Calculated properties

monoclinic ZrO2 (space group P21/c), Nb on Zr's site next to interstitial O, charge -2, spin 1/2, about C1 symmetry, nucleus: Nb with 8 O at 2.04 to 2.39 Å, part of the defect and with the most spin | hybrid DFT (HSE06) (remark: transition-metal guests' couplings missed their lab check; much of the isotropic part may be the PAW potential's error; the PAW potential put a test molecule's isotropic part far off; the orbital term is left out, and may be large) | smallest-magnitude ⁹³Nb A-tensor eigenvalue -52.1 MHz | intermediate-magnitude principal value of the ⁹³Nb hyperfine tensor -317 MHz | largest-magnitude ⁹³Nb A-tensor eigenvalue -378 MHz | core-polarization contribution to the ⁹³Nb isotropic hyperfine coupling constant -48.9 MHz